DFT results

crystal, symmetry, system, theory, remark, net spin moment at charge -2 [μB]
monoclinic HfO₂, P2₁/c, Hf-site Zr adjacent to Hf-site Si, HSE06, some electrons of Si_Hf–Zr_Hf(-2) may be the host's own, 0